{"compound": "BF₃ on β-Si₃N₄(0001) with surface coverages of 6.0 NH₂/nm² and 6.0 NH/nm²", "system": "associative (non-dissociative) adsorption at 0.67 nm⁻²", "method": "r²SCAN+rVV10", "d_min(B_ads-N_surf) [Å]": 1.62, "length of the shortest N-H···F H-bond, measured from the surface H atom to the acceptor [Å]": 2.11, "largest change in B–F bond distance upon adsorption [Å]": 0.080}